compound; space group; system; measured; functional; bulk modulus [GPa]
IrRu3Si4; Pm; -; -; PET-OMat-S (machine-learned potential); 219
CaH2; Fm-3m; -; -; DFT-PBE; 44
GaSb; I4mm; at 1.5 GPa; GaSb (F-43m) at ambient pressure: bulk modulus = 56.14 GPa (298 K, isothermal); optB88-vdW; 50
Sc2CS; P3m1; -; -; PET-OMat-S (machine-learned potential); 80